DFT results

Within HSE06, KSrGeNbO6 [P4/nmm] is found to have a calculated least direct gap of 4.54 eV.